Computed values

formula; space group; method; remark; result
ordered W0.5Mo0.5S2 (10-12); P-6m2; r2SCAN+rVV10; may be polar; γ_surf 1.47 J/m2
NbMo3N (001); P4/nmm; r²SCAN; -; work function φ 2.77 eV